Simulation summary

## Cd2In2O5 [R3m]
HSE results
crystallographic density Dx: 6.739 g/cc
mean NN distance: 2.155 Å
lattice constant a: 3.536 Å
c: 36.49 Å
average distance from the Cd site to its 4 nearest neighbors: 2.181 Å

## CaPdAl [P4/nmm]
r²SCAN results
crystallographic density Dx: 4.480 g/cc
mean NN distance: 2.758 Å
lattice constant a: 4.254 Å
c: 7.107 Å
average distance from the Pd site to its 4 nearest neighbors: 2.539 Å

## LuYO3 [P2/m]
r²SCAN results
crystallographic density Dx: 7.902 g/cc
mean NN distance: 2.229 Å
lattice constant a: 5.802 Å
unit-cell parameter b: 3.614 Å
c: 6.251 Å
∠(a, c) of the conventional cell: 90.11 degrees

## CdSn3TeSSe2 [Amm2]
r²SCAN results
crystallographic density Dx: 5.821 g/cc
mean NN distance: 2.754 Å
lattice constant a: 5.894 Å
unit-cell parameter b: 8.472 Å
c: 8.982 Å
average distance from the Sn site to its 4 nearest neighbors: 2.902 Å

## MgSn8 [I4/mmm]
GGA-PBEsol results
crystallographic density Dx: 6.976 g/cc
mean NN distance: 3.224 Å
lattice constant a: 10.41 Å
c: 4.278 Å
average distance from the Sn site to its 12 nearest neighbors: 3.332 Å

## ordered ZnTe0.5S0.5 [P1]
r2SCAN+D3(BJ) results
crystallographic density Dx: 4.936 g/cc
mean NN distance: 2.396 Å
lattice constant a: 7.029 Å
unit-cell parameter b: 7.046 Å
c: 7.181 Å
mean Te–neighbor distance (4 nearest neighbors): 2.670 Å

## TaTiWMo [P4mm]
r²SCAN results
crystallographic density Dx: 12.96 g/cc
mean NN distance: 2.762 Å
lattice constant a: 3.198 Å
c: 6.372 Å
average distance from the Ti site to its 8 nearest neighbors: 2.763 Å

## CaCl4 [P-1]
r²SCAN results
crystallographic density Dx: 2.273 g/cc
mean NN distance: 2.469 Å
lattice constant a: 5.190 Å
unit-cell parameter b: 7.540 Å
c: 7.690 Å
average distance from the Ca site to its 7 nearest neighbors: 2.818 Å

## ordered Tl2Sb0.5As0.5Bi [I-4]
r²SCAN results
crystallographic density Dx: 7.939 g/cc
mean NN distance: 2.822 Å
lattice constant a: 6.704 Å
c: 13.33 Å
average distance from the Tl site to its 4 nearest neighbors: 2.900 Å

## cristobalite-type AlPO4 [I-4]
HSE results
crystallographic density Dx: 2.112 g/cc
mean NN distance: 1.555 Å
lattice constant a: 5.088 Å
c: 7.407 Å
minimum distance from Al to any other atom: 1.734 Å
experiment: AlPO4 (berlinite (trigonal), P3121): density 2.63 g/cm³ (from lattice parameters)

## MgCd2Se3 [Cc]
HSE results
crystallographic density Dx: 4.792 g/cc
mean NN distance: 2.605 Å
lattice constant a: 7.443 Å
unit-cell parameter b: 12.89 Å
c: 7.450 Å
∠(a, c) of the conventional cell: 109.5 degrees

## Na2OsZnC6N6 [Fm-3m]
r²SCAN results
crystallographic density Dx: 2.558 g/cc
mean NN distance: 1.610 Å
lattice constant a: 10.59 Å
average distance from the Na site to its 24 nearest neighbors: 3.791 Å

## Ba3Ti2O7 [I4/mmm]
HSE results
crystallographic density Dx: 6.073 g/cc
mean NN distance: 2.166 Å
lattice constant a: 3.991 Å
c: 21.28 Å
average first-shell bond length around the Ba site: 2.803 Å

## VPd2Au [P4/mmm]
r²SCAN results
crystallographic density Dx: 12.66 g/cc
mean NN distance: 2.678 Å
lattice constant a: 2.764 Å
c: 7.907 Å
average distance from the Au site to its 12 nearest neighbors: 2.866 Å

## Rb4RhO4 [C2/m]
r²SCAN results
crystallographic density Dx: 4.439 g/cc
mean NN distance: 2.313 Å
lattice constant a: 9.604 Å
unit-cell parameter b: 6.513 Å
c: 6.327 Å
∠(a, c) of the conventional cell: 105.9 degrees

## Ag2GaBS4 [I-4]
r²SCAN results
crystallographic density Dx: 4.700 g/cc
mean NN distance: 2.138 Å
lattice constant a: 5.605 Å
c: 9.551 Å
average distance from the B site to its 4 nearest neighbors: 1.939 Å